1. Zr7Ni10 [Cmce]: r2SCAN DOS at EF 0.70 per eV per atom
2. Al4 Co1 Gd1 Si2 [P4/mmm, tetragonal]: r2SCAN DOS at EF 0.21 per eV per atom
3. Al6 Au1 Ru5 [Immm, orthorhombic]: r2SCAN DOS at EF 0.31 per eV per atom
4. Ca1 Cu3 La1 [Cmcm, orthorhombic]: r2SCAN DOS at EF 0.59 per eV per atom
5. C3 Ga3 Nb4 Zr2 [C2/c, monoclinic]: r2SCAN DOS at EF 0.31 per eV per atom
6. Al2 Ti5 [C2/m, monoclinic]: r2SCAN DOS at EF 0.69 per eV per atom
7. Au1 Mg1 Pd1 Y1 [F-43m, cubic]: r2SCAN DOS at EF 0.57 per eV per atom
8. Ba3Bi2ThO9 [P-3m1]: r2SCAN DOS at EF 0.026 per eV per atom
9. BaCa3Pt [P-1]: r2SCAN+rVV10 DOS at EF 0.69 per eV per atom
10. Co1 Cu2 Sc4 Zn1 [R-3m, rhombohedral]: r2SCAN DOS at EF 0.63 per eV per atom
11. Hg3 S1 Se2 Tl6 [C2/m, monoclinic]: r2SCAN+rVV10 DOS at EF 0.044 per eV per atom
12. Ce5CmN6 [C2/m]: r2SCAN DOS at EF 0.89 per eV per atom
13. Ru2TiAl [P4/mmm]: r2SCAN DOS at EF 0.62 per eV per atom
14. F12 Hg6 Na1 [R-3, rhombohedral]: r2SCAN DOS at EF 0.077 per eV per atom
15. Al5 Co4 Rh1 [P4/mmm, tetragonal]: r2SCAN DOS at EF 0.24 per eV per atom
16. Al7 Pd4 Sr3 [C2/m, monoclinic]: r2SCAN DOS at EF 0.41 per eV per atom